Computed values

Within revTPSS, TaNbO5 (tantalum niobium oxide) [Pmn21] is found to have a theoretical smallest direct gap of 2.794 eV.
Se-site As in Li3LaCSe [Cm] (substitution level 1/4) was studied in PBE+D3(BJ) (remark: doubtful), where its net spin moment of the cell equals 0.006 μB and its largest spin moment on one atom equals 0.002 μB.